First-principles data

Formula & Symmetry & System & Method & Remark & Result \\
\hline
orthorhombic cesium manganese selenide (Cs$_2$MnSe$_2$) & Ibam, No. 72 & neutral Mn monovacancy, 30-atom supercell & PBEsol+DMFT & not the ground state & largest persistent d-electron local moment in the paramagnet 4.750 μ_B; largest instantaneous d-electron local moment 4.776 μ_B \\
triclinic intermetallic PtCu$_2$Ni$_4$ & P$\bar{1}$, No. 2 & - & PBEsol+DMFT & - & largest persistent d-electron local moment in the paramagnet 0.339 μ_B; largest instantaneous d-electron local moment 1.030 μ_B; quasiparticle mass enhancement 2.127 \\
Mn2YSi2 & I4/mmm & Ga incorporated on the Si sublattice (GaSi), 25% Ga & PBEsol+DMFT & - & largest persistent d-electron local moment in the paramagnet 2.027 μ_B; largest instantaneous d-electron local moment 2.672 μ_B \\
CoO$_2$Pd delafossite & - & substitutional Sc impurity at the Co site, 1 out of 7 & PBEsol+DMFT & - & largest persistent d-electron local moment in the paramagnet 0.083 μ_B; largest instantaneous d-electron local moment 1.043 μ_B \\
MoO2 & Fm-3m & - & PBEsol+DMFT & - & largest persistent d-electron local moment in the paramagnet 1.869 μ_B; largest instantaneous d-electron local moment 2.194 μ_B \\
CaRhN & P4/mmm & (110) surface, 5.0 Å film & PBEsol+DMFT & - & largest persistent d-electron local moment in the paramagnet 0.097 μ_B; largest instantaneous d-electron local moment 1.223 μ_B; quasiparticle mass enhancement 1.100 \\
tetragonal intermetallic Mg$_4$NiCu & P4/mcc, No. 124 & - & PBEsol+DMFT & - & largest persistent d-electron local moment in the paramagnet 0.028 μ_B; largest instantaneous d-electron local moment 0.831 μ_B \\
tetragonal intermetallic MnCoZn$_2$ (100) & I4/mmm, No. 139 & 7.3 Å thick layer & PBEsol+DMFT & - & largest persistent d-electron local moment in the paramagnet 3.650 μ_B; largest instantaneous d-electron local moment 3.744 μ_B \\
orthorhombic vanadium aluminum fluoride (VAlF$_5$) & Immm, No. 71 & (001) surface, 7.6 Å thick layer & PBEsol+DMFT & - & largest persistent d-electron local moment in the paramagnet 2.981 μ_B; largest instantaneous d-electron local moment 3.004 μ_B \\
cubic intermetallic TaNbW$_2$ & F$\bar{4}$3m, No. 216 & - & PBEsol+DMFT & - & largest persistent d-electron local moment in the paramagnet 0.071 μ_B; largest instantaneous d-electron local moment 1.709 μ_B \\
V2RuBaO8 & P-3m1 & Ta incorporated on the vanadium sublattice (Ta_V), 1 in 6 & PBEsol+DMFT & - & largest persistent d-electron local moment in the paramagnet 1.633 μ_B; largest instantaneous d-electron local moment 2.026 μ_B \\
orthorhombic iron hafnium silicide (Fe$_2$HfSi$_2$) & Pbcm, No. 57 & - & PBEsol+DMFT & - & largest persistent d-electron local moment in the paramagnet 0.648 μ_B; largest instantaneous d-electron local moment 1.800 μ_B; quasiparticle mass enhancement 1.873 \\
tetragonal intermetallic VAu$_3$ & I4/mmm, No. 139 & neutral vanadium monovacancy, 32-atom supercell & PBEsol+DMFT & - & largest persistent d-electron local moment in the paramagnet 3.100 μ_B; largest instantaneous d-electron local moment 3.318 μ_B \\
Rh3Cu4 & I4/mmm & - & PBEsol+DMFT & - & largest persistent d-electron local moment in the paramagnet 0.215 μ_B; largest instantaneous d-electron local moment 1.278 μ_B; quasiparticle mass enhancement 1.231 \\
monoclinic zirconium iron antimonide (Zr$_{10}$FeSb$_5$) & C2, No. 5 & neutral Zr monovacancy (15-fold site), 32-atom supercell & PBEsol+DMFT & - & largest persistent d-electron local moment in the paramagnet 1.330 μ_B; largest instantaneous d-electron local moment 2.181 μ_B \\
rhombohedral intermetallic Co$_2$CuAl$_2$ & R$\bar{3}$m, No. 166 & - & PBEsol+DMFT & - & largest persistent d-electron local moment in the paramagnet 0.494 μ_B; largest instantaneous d-electron local moment 1.486 μ_B \\
hexagonal barium strontium nickel oxide (BaSrNi$_2$O$_6$) & P$\bar{6}$m2, No. 187 & - & PBEsol+DMFT & - & largest persistent d-electron local moment in the paramagnet 0.000 μ_B; largest instantaneous d-electron local moment 1.176 μ_B \\
tetragonal intermetallic CoIn$_6$ & P4/mmm, No. 123 & - & PBEsol+DMFT & - & largest persistent d-electron local moment in the paramagnet 0.312 μ_B; largest instantaneous d-electron local moment 1.434 μ_B; quasiparticle mass enhancement 1.290 \\
La2Cr2CSi2 & I4/mmm & (100) surface, 4.0 Å film & PBEsol+DMFT & - & largest persistent d-electron local moment in the paramagnet 3.530 μ_B; largest instantaneous d-electron local moment 3.752 μ_B \\
α-iron & - & substitutional Pd impurity, 12.5% Pd-doped & PBEsol+DMFT & - & largest persistent d-electron local moment in the paramagnet 2.296 μ_B; largest instantaneous d-electron local moment 2.623 μ_B \\
monoclinic scandium copper oxide (ScCu$_2$O$_4$) & C2/c, No. 15 & substitutional Y impurity at the Sc site, 1 out of 4 & PBEsol+DMFT & - & largest persistent d-electron local moment in the paramagnet 0.647 μ_B; largest instantaneous d-electron local moment 0.896 μ_B \\
orthorhombic Sr$_2$CuO$_3$ (distrontium cuprate) & Immm, No. 71 & - & PBEsol+DMFT & - & largest persistent d-electron local moment in the paramagnet 0.137 μ_B; largest instantaneous d-electron local moment 0.759 μ_B \\
cubic intermetallic Li$_2$RhGa & F$\bar{4}$3m, No. 216 & neutral Rh monovacancy, 32-atom supercell & PBEsol+DMFT & - & largest persistent d-electron local moment in the paramagnet 0.050 μ_B; largest instantaneous d-electron local moment 1.099 μ_B \\
FePt2Ga & I4/mmm & - & PBEsol+DMFT & - & largest persistent d-electron local moment in the paramagnet 2.685 μ_B; largest instantaneous d-electron local moment 2.844 μ_B \\
cubic intermetallic NbW$_3$ & Fm$\bar{3}$m, No. 225 & - & PBEsol+DMFT & - & largest persistent d-electron local moment in the paramagnet 0.016 μ_B; largest instantaneous d-electron local moment 1.694 μ_B; quasiparticle mass enhancement 1.017 \\
L12 Ni3Ge & Pm-3m & Sb substituting for Ni, 16.7% Sb & PBEsol+DMFT & - & largest persistent d-electron local moment in the paramagnet 0.085 μ_B; largest instantaneous d-electron local moment 0.991 μ_B \\
RuTlF6 & R-3m & - & PBEsol+DMFT & - & largest persistent d-electron local moment in the paramagnet 2.666 μ_B; largest instantaneous d-electron local moment 2.877 μ_B \\
CaRu2BGe2 & P4/mmm & neutral Ca-on-Ru antisite, 24-atom cell & PBEsol+DMFT & - & largest persistent d-electron local moment in the paramagnet 0.065 μ_B; largest instantaneous d-electron local moment 1.446 μ_B \\
IrCo4 & I4/mmm & - & PBEsol+DMFT & - & largest persistent d-electron local moment in the paramagnet 0.846 μ_B; largest instantaneous d-electron local moment 1.632 μ_B \\
orthorhombic YScO$_3$ (yttrium scandate) & Pnma, No. 62 & substitutional Cr impurity at the Sc site, 1 out of 8 & PBEsol+DMFT & - & largest persistent d-electron local moment in the paramagnet 2.918 μ_B; largest instantaneous d-electron local moment 3.057 μ_B \\
trigonal barium ruthenium copper oxide (Ba$_3$RuCu$_2$O$_9$) & P$\bar{3}$m1, No. 164 & neutral Cu monovacancy, 30-atom supercell & PBEsol+DMFT & - & largest persistent d-electron local moment in the paramagnet 1.870 μ_B; largest instantaneous d-electron local moment 2.314 μ_B \\
orthorhombic FeGeOS & P2$_1$2$_1$2$_1$, No. 19 & - & PBEsol+DMFT & - & largest persistent d-electron local moment in the paramagnet 1.018 μ_B; largest instantaneous d-electron local moment 1.951 μ_B; quasiparticle mass enhancement 2.267 \\